Calculated properties

compound & symmetry & case & theory & result \\
\hline
beta-N$_4$Si$_3$ & - & silicon-site rhenium (Re$_\text{Si}$) & hybrid DFT (HSE06) & d$_{min}$(Re–N), q = -1 1.89 Å; off-center distance of the Re dopant, charge state -1 0.41 Å; d$_{min}$(Re–N), q = -3 1.68 Å; off-center distance of the Re dopant, charge state -3 0.84 Å; d$_{min}$(Re–N), q = -4 1.78 Å; off-center distance of the Re dopant, charge state -4 0.89 Å \\
h-BN & P63/mmc & Re on B's site & DD-RSH-CAM & d$_{min}$(Re–N), q = -1 1.96 Å; off-center distance of the Re dopant, charge state -1 1.37 Å; d$_{min}$(Re–N), q = -2 1.99 Å; off-center distance of the Re dopant, charge state -2 1.37 Å \\
ScAl7N8 & Cm & Re on Sc's site, an ordered alloy & hybrid DFT (HSE06) & d$_{min}$(Re–N), q = +1 1.89 Å; off-center distance of the Re dopant, charge state +1 0.23 Å; d$_{min}$(Re–N), q = 0 1.97 Å; off-center distance of the Re dopant, charge state 0 0.37 Å; d$_{min}$(Re–N), q = -1 2.07 Å; off-center distance of the Re dopant, charge state -1 0.22 Å \\